DFT results

With DFT (r2SCAN), we obtain for an In atom (bonded to 6 O at 2.05 to 2.32 Å) in InGaZnO4 (amorphous, low density, 5.53 g/cm³) (melt-quench model no. 3, without defects) (remark: such values missed their lab check, which had only other elements; a learned potential made the glass) a ¹¹⁵In quadrupole coupling C_Q (eQV_zz/h) of 225 MHz and an electric field gradient asymmetry parameter of 0.73.